First-principles data

Formula; Space group; System; Method; Remark; Result
Er₂Ti₂O₇; Fd3̄m; -; DFT-r2SCAN; -; atomic volume 11.5 A^3/atom
CdBeTe2; Cm; electrons; r2SCAN+SOC; -; "(S²σ/τ)_max at room temperature 16 ×10¹⁰ W/(m K² s); (S²σ/τ)_max at T = 600 K 50 ×10¹⁰ W/(m K² s); (S²σ/τ)_max at T = 900 K 90 ×10¹⁰ W/(m K² s)"
MgTiIrGa; F4̄3m; -; DFT-r2SCAN; -; "phonon cutoff frequency 355 cm-1; mean vibrational frequency 192 cm-1; Debye temperature from the mean phonon frequency 369 K; largest gap in the phonon spectrum 58 cm-1; vibrational zero-point energy 35.7 meV per atom; cv at 298 K 0.274 kJ/(kg K)"
Li₄Be₃(PO₄)₃Cl sodalite; -; -; DFT-r2SCAN; -; enthalpy of formation -2.68 eV atom⁻¹
Ba₅Y₈Mn₄O₂₁; I4/m; Ba 3d core level, reference: barium, in space group 229; DFT-r2SCAN; -; "binding energy EB (E_VBM = 0) 780.35 eV; shift in binding energy -0.15 eV; initial-state term of the binding energy shift ΔEB -1.80 eV; core-level shift due to final-state effects 1.65 eV"
FePTe; P2₁/c; p-type conduction; r2SCAN+SOC; The undoped crystal's own electrons and holes change the coefficient by 10 μV/K or more up to 10¹⁹ per cm³ at 900 K, and the second set's often at heavier doping and lower temperature too. Those values, of which some even have their sign reversed, hang on the gap, and on giving electrons and holes the same relaxation time. r2SCAN usually makes a gap too narrow; "Seebeck coefficient (1e+18 cm⁻³ doping, 600 K) 796 uV/K; Seebeck coefficient (1e+19 cm⁻³ doping, 600 K) 604 uV/K; Seebeck coefficient (1e+20 cm⁻³ doping, 600 K) 407 uV/K; Seebeck coefficient (1e+21 cm⁻³ doping, 600 K) 215 uV/K"
HgZnTe₂; Pmc2₁; -; r2SCAN+rVV10 and r2SCAN; signs depend on the cell's orientation; "piezoelectric constant e15 -0.07 C/m2; piezoelectric constant e24 -0.05 C/m2; piezoelectric constant e31 -0.13 C/m2; piezoelectric constant e32 -0.09 C/m2; piezoelectric constant e33 0.04 C/m2"
CaYCuSe₂S; Cmcm; -; DFT-r2SCAN; without LO-TO splitting; highest-frequency Γ mode without LO–TO splitting 273 cm-1
Ag₃CrO₄F; P4̄3m; -; DFT-r2SCAN; -; "strongest IR peak position 865 cm-1; band strength A of the most intense IR absorption 3916 km/mol; total infrared absorption intensity 4710 km/mol; highest LO frequency of the IR-active modes 919 cm-1"
Li₂Si₂O₅; Pbcn; at 600 K; DFT-r2SCAN; -; "lattice thermal conductivity along the a axis 3.9 W/mK; phonon thermal conductivity along b 4.7 W/mK; phonon thermal conductivity parallel to c 3.6 W/mK"
CuBe₂GaS₄; I4̄2m; -; DFT-r2SCAN; -; "phonon cutoff frequency 609 cm-1; highest long-wavelength LO phonon frequency ωLO 609 cm-1; mean vibrational frequency 303 cm-1; Debye temperature from the mean phonon frequency 582 K; largest gap in the phonon spectrum 24 cm-1; vibrational zero-point energy 56.4 meV per atom"
NiSn(BO₃)₂; R3̄; at 300 K; r2SCAN+U; -; "third-order anharmonic force in classically sampled thermal configurations as a percent of the harmonic force 12; Γ_4ph as a percentage of Γ_total for heat-carrying phonons 3; percentage contribution of tunneling to thermal conductivity 1"
Ag2TaNbO6; P4/mmm; -; DFT-r2SCAN; has imaginary modes; "minimum phonon frequency (negative if imaginary) -165 cm-1; phonon cutoff frequency 954 cm-1"
Rb3InS3; C2/m; -; r2SCAN+rVV10; -; "Rb-projected ⟨ωph⟩ 72 cm-1; In-projected ⟨ωph⟩ 130 cm-1; S-projected ⟨ωph⟩ 192 cm-1"
Ba₃MnHf₂O₉; P3̄m1; at 300 K; r2SCAN+U; -; "50% quantile of the κL-weighted phonon frequency distribution for a 100 nm grain size 88 cm-1; 90% quantile of the κL-weighted phonon frequency distribution for a 100 nm grain size 314 cm-1"
Sc₂(SeO₃)₃·3H₂O; R3c; -; DFT-r2SCAN; -; "strongest IR peak position 3384 cm-1; band strength A of the most intense IR absorption 2566 km/mol; total infrared absorption intensity 19162 km/mol; highest LO frequency of the IR-active modes 3654 cm-1"